Calculated properties

LaAg5Ba2Se5S [Cm, monoclinic], ε_biax = +1% in the (010) plane, all other strains zero
functional: r2SCAN50
calculated bandgap energy: 4.43 eV

Cd3BeS2Se2 [R3m, rhombohedral], cell parameters taken from BeZn3S2Se2
functional: HSE06
calculated bandgap energy: 2.50 eV

ZnAlV6 [Amm2, orthorhombic], cell parameters taken from V6AlSn
functional: HISS
calculated bandgap energy: 0.00 eV

AlAu4Sc [F-43m, cubic]
functional: HSE06
calculated bandgap energy: 0.00 eV

AlCuTe2 [I-42d, tetragonal], ε_biax = -1.6% in the (001) plane
functional: PBEsol
calculated bandgap energy: 1.21 eV
expt.: unstrained AlCuTe2 (I-42d): band gap 2.06 eV

SbBr3 [P-1], at 2 GPa
functional: HSE06+D3(BJ)
calculated bandgap energy: 2.67 eV

KIn2F7 [Cmmm]
functional: r2SCAN
calculated bandgap energy: 4.81 eV

AlGa2InP4 [P-4m2, tetragonal], ε_biax = +1% in the (001) plane
functional: r2SCAN+D3(BJ)
calculated bandgap energy: 1.68 eV

ordered MgS0.2Se0.8 [I4/mmm, tetragonal], ε_biax = +1.5% in the (001) plane
functional: CAM-B3LYP
remark: doubtful: the k-mesh, or the interpolation on it, may be too coarse
calculated bandgap energy: 6.00 eV

GeZr2TiO8 [Cmm2, orthorhombic], cell parameters taken from HfZr2TiO8
functional: B3PW91
calculated bandgap energy: 3.95 eV

VSe4 [P4/mcc, tetragonal]
functional: HSE06
calculated bandgap energy: 0.00 eV

Ti2HfTe6 [P-31m, trigonal], ε_biax = -2% in the (0001) plane
functional: r2SCAN+D3(BJ)
calculated bandgap energy: 0.00 eV